Calculated properties

crystal  symmetry  method  remark  ratio of the lattice thermal conductivity in HSE06 at 300 K in the best direction to that in the worst  lattice thermal conductivity in HSE06 at 300 K in the worst direction [W/(m K)]  mean lattice thermal conductivity at 300 K by the Boltzmann equation in HSE06 [W/(m K)]
copper indium selenide Cu2InSe3  Cc, No. 9  Boltzmann equation in the hybrid HSE06  without scattering by electrons; metallic, and in good metals electrons carry most of the heat; the lattice part leaves out scattering by electrons, so may be too high  1.09  5.81  6.09